DFT results

When Li2KBN2 in I4/mmm is calculated with r2SCAN, the density of states effective mass for electrons is 0.54 m₀, the effective density of states at the conduction band edge at 300 K is 9.9e+18 per cm³, the energy of the next conduction band above the lowest one is 0.63 eV, the hole effective mass is 1.3 m₀, the valence-band density-of-states effective mass is 3.0 m₀ and the effective density of states for holes at T = 300 K is 1.3e+20 per cm³.
We ran r2SCAN on Ir6WZr in P-6m2 and found that its DOS(E_F) (with SOC) is 0.40 per eV per atom and its cohesive energy including spin-orbit coupling is 7.02 eV per atom.
When VNa3O3Se in R3c is calculated with HSE06, the theoretical band gap E_g is 4.1 eV.
We ran r2SCAN on Y5Ru2O12 in C2/m and found that its ΔE_f is -3.0 eV per atom.